compound, space group, system, method, result
Sc5HfN6, C2/m, "Mo substituting for Sc (site 1 of 3), 1 in 15", HISS, mean density of states in a window of roughly ±0.4 eV centred on EF 0.103 states/eV per atom
Zr2Nb2WC5, "Cm, No. 8", "Lu at the Zr position (Lu_Zr) (site 2 of 2), 1 in every 6 substituted", HSE12, mean density of states in a window of roughly ±0.4 eV centred on EF 0.207 states/eV per atom
Sr2Ca3LaTe6, "C2/m, No. 12", "neutral La-on-Sr antisite (La_Sr), 36-atom supercell", WC, mean density of states in a window of roughly ±0.4 eV centred on EF 0.331 states/eV per atom
MgCoNi2N, "P2/m, No. 10", "O at the N position (O_N), 1 in every 6 substituted", PBEsol, mean density of states in a window of roughly ±0.4 eV centred on EF 0.673 states/eV per atom; spin polarisation of the electronic states near the Fermi level -24.83 %; net spin magnetisation per cell 8.082 Bohr magnetons; largest on-site spin moment 1.098 Bohr magnetons